DFT results

1. amorphous InGaZnO4 of low density (5.24 g/cm³), Zn atom (neighbours O at 1.93, 1.95 and 2.03 Å; H at 1.85 Å; nearest metal In at 2.96 Å; 1.85 Å from the defect) at an O vacancy holding one H (charge +1; as H on metal; the missing O was bonded to 1 In and 2 Zn; nearest metals In at 1.9 Å, Zn at 2.2 Å, Zn at 2.3 Å, Zn at 3.3 Å and In at 4.1 Å): LAK ΔSCF on r²SCAN geometries (remark: not checked against measurements; a learned potential made the glass; includes a lasting rearrangement of the glass; without the cell's charged background, about 0.2 eV higher per unit of positive charge) ΔE_B(Zn 2p) with respect to the pristine-film Zn average 0.12 eV